Calculated properties

Formula	Symmetry	System	Method	Remark	Result
α-quartz SiO2	-	complex of substitutional F on the O site and substitutional Ge on the Si site, charge 0, spin 1/2, about C1 symmetry, nucleus: O with 2 Si at 1.62 Å, 3.24 Å from the atom with the most spin	DD-PBE0 on HSE06 geometries	-	isotropic ¹⁷O HFCC -10.7 MHz; ¹⁷O anisotropic hfi parameter (A∥ − a)/2 -1.99 MHz; e²qQ/h for ¹⁷O -5.49 MHz; spin-up minus spin-down electron count in the atom's Voronoi cell 0.024 electrons
monoclinic HfO2	P21/c	La on Hf's site, charge +2, spin 3/2, about C1 symmetry, nucleus: O with 1 O at 2.09 Å and 4 Hf at 2.20 to 2.45 Å, 7.0 Å from the atom with the most spin	r2SCAN on HSE06 geometries	a lower, rearranged state exists; in a test radical the isotropic part was over 25% off the all-electron value	isotropic ¹⁷O HFCC -31.0 MHz; ¹⁷O anisotropic hfi parameter (A∥ − a)/2 -23.1 MHz